[r2SCAN+rVV10] Na₃TaSe₂S₂ [Fmm2]: magnetic moment per atom = 0.00 Bohr magnetons per atom
[r2SCAN+U] Ca₂Mn₂ScO₇ [P1] (remark: the magnetic order is undecided): magnetic moment per atom = 0.58 Bohr magnetons per atom
[GGA-PBE] FeF₄ (iron(IV) fluoride) [P1̄]: magnetic moment per atom = 0.00 Bohr magnetons per atom
[r2SCAN+rVV10] AuI₂Cl [P2₁/m]: magnetic moment per atom = 0.00 Bohr magnetons per atom
[GGA-PBE] Y₂Fe₃Ir [R3̄m]: magnetic moment per atom = 1.04 Bohr magnetons per atom
[r²SCAN] PdF₂ (palladium difluoride) [P3̄1m]: magnetic moment per atom = 0.22 Bohr magnetons per atom
[HSE] K₂BaO₂ [I4̄2d]: magnetic moment per atom = 0.00 Bohr magnetons per atom
[r²SCAN] ZrCu [Cm]: magnetic moment per atom = 0.04 Bohr magnetons per atom